Within rSCAN, Ta2Nb2V2AsP5 in Cm is found to have a DOS within ~0.4 eV of EF of 0.304 states/eV per atom. Within SOGGA, CoPd3Si8 in Cmmm is found to have a DOS within ~0.4 eV of EF of 0.243 states/eV per atom. MgPtCu2 in P4/mmm was studied in r²SCAN+SOC, where its DOS within ~0.4 eV of EF equals 0.214 states/eV per atom. CGe2Pb3Si2 in Cm was studied in PBEsol+D3(BJ), where its DOS within ~0.4 eV of EF equals 0.174 states/eV per atom. AsSe in C2/m (on the lattice of AuSe) was studied in HSE06 hybrid DFT, where its DOS within ~0.4 eV of EF equals 0.519 states/eV per atom. Within r²SCAN+D3(BJ), Mg2Nb2IBr7 in Cm is found to have a DOS within ~0.4 eV of EF of 0.425 states/eV per atom. TiPd3 in I4/mmm was studied in r2SCAN meta-GGA, where its DOS within ~0.4 eV of EF equals 0.574 states/eV per atom. Nb4Rh4Sn3Sb in P-43m (on the lattice of Nb4Rh4Bi3Sb) was studied in r2SCAN meta-GGA (remark: doubtful: two programs disagree under PBEsol), where its DOS within ~0.4 eV of EF equals 0.966 states/eV per atom. Within HSE06 hybrid DFT, AuSn2Sb in C2/m is found to have a DOS within ~0.4 eV of EF of 0.379 states/eV per atom. fluorite-type PtSn2 was studied in r2SCAN meta-GGA (remark: doubtful), where its DOS within ~0.4 eV of EF equals 0.392 states/eV per atom. RhAu in P4/mmm was studied in LDA (VWN), where its DOS within ~0.4 eV of EF equals 1.514 states/eV per atom and its maximum spin magnetic moment on a single atom equals 0.000 μB. Ir2PdZn3 in P4/mmm was studied in r2SCAN meta-GGA, where its DOS within ~0.4 eV of EF equals 0.501 states/eV per atom and its largest normal-mode wavenumber at the simulation cell's Brillouin-zone center equals 239.4 1/cm. HfTi4ZrN6 in P4/mmm was studied in mBEEF, where its DOS within ~0.4 eV of EF equals 0.380 states/eV per atom. Within HISS, CaNbO3 in Imma is found to have a DOS within ~0.4 eV of EF of 0.276 states/eV per atom. In4Te3N in Pm-3m was studied in DFT-LDA, where its DOS within ~0.4 eV of EF equals 0.424 states/eV per atom. Ge4As3P in I4mm was studied in GGA-PBEsol, where its DOS within ~0.4 eV of EF equals 0.266 states/eV per atom, its largest normal-mode wavenumber at the simulation cell's Brillouin-zone center equals 309.8 1/cm and its energy of mixing ΔE_mix (reference states: GeP and GeAs, both in space group I4mm) equals 10.2 meV/atom. NbVNi2 in Imma was studied in MS-PBEl, where its DOS within ~0.4 eV of EF equals 0.811 states/eV per atom and its energy of mixing ΔE_mix (reference states: NbNi and VNi, both in space group P4/nmm) equals 35.72 meV/atom. Within HSE06 hybrid DFT, Nb4Rh4BiSb3 in P-43m is found to have a DOS within ~0.4 eV of EF of 0.465 states/eV per atom, a spin polarization P close to the Fermi level of 73.13 %, a maximum spin magnetic moment on a single atom of 1.077 μB and an energy of mixing ΔE_mix (reference states: NbRhSb and NbRhBi, both in space group F-43m) of -18.61 meV/atom. Within HSEsol, BaSrCuO2Se in I4/mmm (+1.5% biaxial strain in the (001) plane) is found to have a DOS within ~0.4 eV of EF of 0.244 states/eV per atom, a strain energy per atom of 5.620 meV/atom and a mean biaxial stress (tension positive) of 3.166 GPa. Within N12, Ti2MoAl3 in P2/m is found to have a DOS within ~0.4 eV of EF of 0.640 states/eV per atom. Within r²SCAN+D3(BJ), Hf3Sc3Ru4Ga2 in I4/mmm is found to have a DOS within ~0.4 eV of EF of 0.277 states/eV per atom and an energy of mixing ΔE_mix (reference states: Sc3Ru2Ga and Hf3Ru2Ga, both in space group P4/mmm) of -63.25 meV/atom. Within r2SCAN meta-GGA, Pt2NiPdSi2 in P-4m2 is found to have a DOS within ~0.4 eV of EF of 0.171 states/eV per atom, a largest normal-mode wavenumber at the simulation cell's Brillouin-zone center of 462.5 1/cm and an energy of mixing ΔE_mix (reference states: PtNiSi and PtPdSi, both in space group P4/nmm) of 21.18 meV/atom. Within optB88-vdW, CdHgZn4Se2Te4 in P2 is found to have a DOS within ~0.4 eV of EF of 0.088 states/eV per atom. Within rVV10, Sn2WMoSe8 in P3m1 (on the lattice of Sn2WMoS8) is found to have a DOS within ~0.4 eV of EF of 0.352 states/eV per atom.